First-principles data

Formula & Space group & Case & Theory & Remark & Result \\
\hline
MnNi2Si & Pm-3m, #221 & - & GGA-PBEsol & not the ground state; doubtful: the average over energy may be far from the value at the Fermi level itself, and can even change the other way & near-Fermi-level density of states (DOS, window half-width ≈ 0.4 eV) 0.703 states/eV per atom \\
HfNb3O8 & Immm & at 6 GPa & r2SCAN meta-GGA & - & near-Fermi-level density of states (DOS, window half-width ≈ 0.4 eV) 0.416 states/eV per atom \\
Ni4GeSi3 & P21, #4 & under 10 GPa & r2SCAN meta-GGA & - & near-Fermi-level density of states (DOS, window half-width ≈ 0.4 eV) 0.325 states/eV per atom \\
Pd7Se2 & P21/c & -3.6% biaxial strain in the (010) plane & GGA-PBEsol & - & near-Fermi-level density of states (DOS, window half-width ≈ 0.4 eV) 0.574 states/eV per atom; E_strained − E_unstrained 20.27 meV per atom; ⟨σ∥⟩ (tension positive) -5.882 GPa \\
W3MoTe8 & Pm, #6 & +1.5% [001] uniaxial strain & GGA-PBE & - & near-Fermi-level density of states (DOS, window half-width ≈ 0.4 eV) 0.298 states/eV per atom \\
V3O4 & Fd-3m & +2.4% biaxial strain in the (001) plane & GGA-PBEsol & - & near-Fermi-level density of states (DOS, window half-width ≈ 0.4 eV) 0.838 states/eV per atom; spin polarization near the Fermi level 62.10 %; highest spin magnetic moment among all atomic sites 2.035 μB; ⟨σ∥⟩ (tension positive) -0.130 GPa \\
WMoSe2Te2 & Pm, #6 & +5.4% [100]/[010] shear strain & GGA-PBE & - & near-Fermi-level density of states (DOS, window half-width ≈ 0.4 eV) 0.307 states/eV per atom \\
Ge3Ga2Te6 & R3m, #160 & biaxial ε∥ = +2%, (0001) plane & rev-vdW-DF2 & - & near-Fermi-level density of states (DOS, window half-width ≈ 0.4 eV) 0.345 states/eV per atom; E_strained − E_unstrained 5.424 meV per atom; ⟨σ∥⟩ (tension positive) 1.565 GPa \\